P42/nmc tetragonal Hf0.5Zr0.5O2 containing 6.25% tin on the metal sites, clamped to the polar phase's (111) plane at 0% biaxial strain, in its own lowest orientation, one quasi-random Hf15Zr15Sn2O64 cell | PBEsol (remark: the same calculation in r2SCAN+rVV10 missed its lab check) | energy relative to the polar orthorhombic Pca2_1 film: 47.2 meV per formula unit